Within TM, β-O (R-3m) (+2% biaxial strain in the (0001) plane) is found to have a magnetic moment of 1.0 μB per atom.
A15 Cr3Si (biaxial ε∥ = +3%, (001) plane) was studied in HSE06, where its density of states within about 0.2 eV of the Fermi energy equals 0.442 states/eV per atom.
Fe3CuPtNi7 intermetallic (No. 47) was studied in HSE06, where its volume per atom equals 12 A^3/atom.
Within r2SCAN, barium cerium cobalt oxide (BaCeCo2O6) (No. 123) is found to have a volume per atom of 11 A^3/atom.
Within HSE06, Ba9Ge4O (I4/m) (+1% uniaxial strain along [001]) is found to have a theoretical Eg^dir of 0.514 eV, an E_strained − E_unstrained of 0.448 meV/atom and a σ_uniaxial (tensile > 0) of 0.420 GPa.
Within r2SCAN, rhombohedral BiAlO3 (R3c) (+1% biaxial strain in the (10-10) plane) is found to have a theoretical E_gap of 3.3 eV.
Within PET-OMat-S (machine-learned potential), strontium lead telluride (SrPb2Te3) (No. 71) is found to have a G_VRH of 19.48 GPa, an isotropic Young's modulus in the Voigt–Reuss–Hill (VRH) scheme of 49.43 GPa, a νH of 0.269, a polycrystalline P-wave velocity of 3.026 km/s, a polycrystalline transverse sound velocity of 1.701 km/s and an elastic Debye temperature θD of 170.1 K.
Within TM, zirconium niobium vanadium nitride (ZrNb2VN4) (No. 10) (spin-polarized, FM) (remark: doubtful: it includes the strain energy of another functional's geometry) is found to have a formation energy of -1.3 eV atom⁻¹.